According to OFR2, MoVPtTe₆ (space group Cm) has a density of states within about 0.2 eV of the Fermi energy of 0.349 states/eV per atom.